{"compound": "wurtzite AlN", "space_group": "P63mc", "system": "palladium on the aluminum site, N↑ − N↓ equivalent to 2 μB at q = -1 and 1 μB at q = -2", "method": "HSE06 + one-dimensional multiphonon theory", "remark": "other routes probably dominate; such values missed their lab check badly, and real capture can be far faster", "electron capture cross section by direct multiphonon emission at 300 K for the defect in charge state -1 [cm²]": 2.2e-23, "electron capture cross section by direct multiphonon emission at 150 K for the defect in charge state -1 [cm²]": 2.1e-24, "electron capture cross section by direct multiphonon emission at 450 K for the defect in charge state -1 [cm²]": 1.4e-22, "electron capture coefficient Cn at 300 K by direct multiphonon capture, initial charge state -1 [cm³/s]": 4.6e-16, "local Arrhenius activation energy of the electron-capture cross-section σn at about 300 K, trap charge -1 before capture [eV]": 0.11}
{"compound": "HfO2", "space_group": "Pca21", "system": "interstitial O, net spin 0 μB at charge 0 and 1 μB at charge -1", "method": "HSE06 + one-dimensional multiphonon theory", "remark": "a lower electronic state was found; one charge is never the lowest (negative U); from an extrapolated curve; such values missed their lab check badly, and real capture can be far faster", "electron capture cross section by direct multiphonon emission at 300 K for the defect in charge state 0 [cm²]": 3.2e-16, "electron capture cross section by direct multiphonon emission at 150 K for the defect in charge state 0 [cm²]": 3.3e-16, "electron capture cross section by direct multiphonon emission at 450 K for the defect in charge state 0 [cm²]": 3.2e-16, "electron capture coefficient Cn at 300 K by direct multiphonon capture, initial charge state 0 [cm³/s]": 2.7e-09, "local Arrhenius activation energy of the electron-capture cross-section σn at about 300 K, trap charge 0 before capture [eV]": 0.00}
{"compound": "cubic GaP", "system": "rhenium on the gallium site, N↑ − N↓ equivalent to 0 μB at q = 0 and 1 μB at q = -1", "method": "DD-r2SCAN + one-dimensional multiphonon theory with HSE06 coupling", "remark": "from an extrapolated curve; such values missed their lab check badly, and real capture can be far faster", "electron capture cross section by direct multiphonon emission at 300 K for the defect in charge state 0 [cm²]": 2.4e-17}
{"compound": "β-Ga2O3", "space_group": "C2/m", "system": "oxygen vacancy defect next to nitrogen on the oxygen site, 4-fold Ga-coordinated O site (mean distance 2.01 Å) and 4-fold Ga-coordinated O site (mean distance 2.01 Å), total magnetic moment 1 μB for q = +2 and 0 μB for q = +1, metastable configuration for q = +2", "method": "DD-r2SCAN + one-dimensional multiphonon theory with HSE06 coupling", "remark": "other routes probably dominate; depends on where the coupling is taken; such values missed their lab check badly, and real capture can be far faster", "electron capture cross section by direct multiphonon emission at 300 K for the defect in charge state +2 [cm²]": 6.5e-22}
{"compound": "alpha-Al2O3", "space_group": "R-3c", "system": "magnesium on the aluminum site, N↑ − N↓ equivalent to 1 μB at q = 0 and 0 μB at q = -1", "method": "HISS + one-dimensional multiphonon theory with HSE06 coupling", "remark": "from an extrapolated curve; near or past the s-wave limit, so it only shows fast capture; such values missed their lab check badly, and real capture can be far faster", "hole-capture cross section of the -1 charge state at 300 K, direct multiphonon process [cm²]": 1.6e-13}
{"compound": "MgO", "space_group": "Fm-3m", "system": "nitrogen on the oxygen site, N↑ − N↓ equivalent to 0 μB at q = +3 and 1 μB at q = +2", "method": "DD-r2SCAN + one-dimensional multiphonon theory with HSE06 coupling", "remark": "it has rearranged away from the named sites; a lower electronic state was found; one charge is never the lowest (negative U); the carrier changes its orbital on the way; one vibration describes it poorly; from an extrapolated curve; other routes probably dominate; such values missed their lab check badly, and real capture can be far faster", "electron capture cross section by direct multiphonon emission at 300 K for the defect in charge state +3 [cm²]": 3.2e-16}
{"compound": "bixbyite In2O3", "system": "oxygen–indium divacancy, indium site having 6 oxygen neighbours, mean distance 2.19 Å, excess of spin-up over spin-down worth 1 μB at charge 0 and 0 μB at charge -1", "method": "HISS + one-dimensional multiphonon theory with HSE06 coupling", "remark": "one charge is never the lowest (negative U); the host also self-traps holes; from an extrapolated curve; near or past the s-wave limit, so it only shows fast capture; such values missed their lab check badly, and real capture can be far faster", "hole-capture cross section of the -1 charge state at 300 K, direct multiphonon process [cm²]": 1.5e-14}
{"compound": "hexagonal GaN", "system": "interstitial hydrogen next to sulfur on the nitrogen site, net spin moment: 1 μB for charge +1, 0 μB for charge 0, metastable defect configuration for charge +1", "method": "r2SCAN + one-dimensional multiphonon theory with HSE06 coupling", "remark": "one charge is never the lowest (negative U); the pair isn't bound at some charges; from an extrapolated curve; such values missed their lab check badly, and real capture can be far faster", "hole-capture cross section of the 0 charge state at 300 K, direct multiphonon process [cm²]": 8.6e-16}